Simulation summary

rhombohedral Mg2ZrPbO6 (space group #146), (0001) in-plane biaxial strain of +3%; DFT-HSE06; volume 12 Å³ per atom
tetragonal TaNbN (space group #129); LAK; volume 14 Å³ per atom
pyrochlore Lu2V2O7, at 4 GPa; DFT-r2SCAN; volume 11 Å³ per atom
orthorhombic RhAsS (space group #31); PET-MAD-S 1.6 (machine-learned potential); volume 17 Å³ per atom
tetragonal YScZr6Cu4 (space group #107); MACE-MPA-0 (machine-learned potential); volume 20 Å³ per atom
hexagonal Mg9Te2SeC9 (space group #189); DFT-r2SCAN; volume 15 Å³ per atom
orthorhombic WTi3O8 (space group #71), (001) in-plane biaxial strain of -1.2%; DFT-PBEsol (remark: doubtful); volume 10 Å³ per atom
AuCoO2 (space group P63/mmc); DFT-PBEsol; volume 11 Å³ per atom
Ti3Co13 (space group P-6m2); MACE-MPA-0 (machine-learned potential); volume 12 Å³ per atom
rhombohedral Sc2Ru3Co (space group #166); DFT-r2SCAN; volume 16 Å³ per atom
tetragonal SnGe4Se3Te2 (space group #107); DFT-r2SCAN; volume 26 Å³ per atom
trigonal InMnVF6 (space group #149); MACE-MPA-0 (machine-learned potential); volume 18 Å³ per atom
rhombohedral In2Al5P6As (space group #160), (11-20) in-plane biaxial strain of +1.5%; DFT-HSE06; volume 23 Å³ per atom
NiIn2O4 (space group Fd-3m), spins alternating (001) planes; DFT-r2SCAN; volume 13 Å³ per atom
tetragonal Zr7Mo (space group #123); PET-OMAD-S (machine-learned potential); volume 21 Å³ per atom
tetragonal BaCuSeF (space group #129); DFT-PBEsol; volume 20 Å³ per atom
Pb3Zn2STe4 (space group R3m), at 1.5 GPa; optPBE-vdW; volume 29 Å³ per atom
Ti2W2Cu3 (space group P3m1); DFT-HSE06; volume 14 Å³ per atom
tetragonal PuOs2Sn2 (space group #139); DFT-PBEsol; volume 21 Å³ per atom
monoclinic Mg4Zn3CdSe8 (space group #5), uniaxially strained by +1.5% along [001]; MACE-MPA-0 (machine-learned potential); volume 26 Å³ per atom
rhombohedral BaP2HfO6 (space group #148); LC-ωPBE; volume 15 Å³ per atom
triclinic WMoRu5Ir (space group #1); DFT-PBEsol; volume 14 Å³ per atom
CH5NO2 (space group Pc), at 4 GPa; r2SCAN+D4; volume 7 Å³ per atom
Sr2ZnSb2 (space group Cmc21); DFT-r2SCAN; volume 32 Å³ per atom